Calculated properties

InGaZnO₄ in the amorphous phase, O atom (bonded to 2 Ga and 1 Zn; 3.77 Å from the defect) at an O vacancy holding one H (charge -1; as H on metal; the missing O was bonded to 1 Ga and 2 Zn; nearest metals Zn at 1.9 Å, Ga at 2.0 Å, Zn at 2.1 Å, Ga at 2.6 Å and Zn at 2.9 Å) by HSE06 on r2SCAN geometries (remark: such values missed their lab check; a learned potential made the glass; metals trap two of the electrons, and in HSE06 such forms are almost never as stable as charge +1; includes a lasting rearrangement of the glass) → ¹⁷O NMR quadrupolar coupling parameter C_Q 5.45 MHz